DFT results

DFT-r2SCAN run on Hf4PtCu (space group P4/mmm) (remark: without LO-TO splitting) finished: top zone-centre optical mode = 175 cm-1
DFT-HSE06 run on Ga2TaNbO8 (space group P2) finished: V/N = 10.6 Å³/atom
DFT-r2SCAN run on MgAg2SnS4 (space group P-42m) finished: orientationally averaged effective hole mass (harmonic average) = 0.485 m0
DFT-r2SCAN run on TaNbPd2 (space group P4mm) finished: min. optical phonon freq. at Γ (imag. as negative) = 130.0 cm-1